DFT results

| Compound | Space group | lab value | Method | Theoretical band gap [eV] |
|---|---|---|---|---|
| anorpiment (As2S3) | P-1 | As2S3 (amorphous): optical gap 2.27 eV | G0W0 with spin-orbit coupling | 2.98 |
| ZrTl | Cmcm | - | r²SCAN | 0.00 |